Computed values

Within transition-state theory on optB88-vdW//r2SCAN+rVV10, benzoic acid adsorbed on bare Ru(0001) (1.01 nm² cell, gas at 10 Pa) (remark: not checked against measurements) is found to have a log10 of the equilibrium fractional coverage of the molecular (non-dissociated) precursor state at 250 °C, ignoring its reactions of 0.0. A surface Zn atom (bonded to 3 O, and to Cl of the adsorbate; 1.5 Å below the adsorbate-free surface's top heavy atom) beside intact adsorbed Cl2 on clean amorphous InGaZnO4 (coverage 0.86 per nm²) was studied in r2SCAN+rVV10 (remark: one small patch, and a learned potential made the glass; partly dissociated, with a bond stretched by over 18%; at best metastable, as a reacted form is lower), where its d_min(Zn–O) equals 1.90 Å, its longest Zn–O bond length equals 2.03 Å and its r(Zn_surf–Cl_ads) equals 2.40 Å.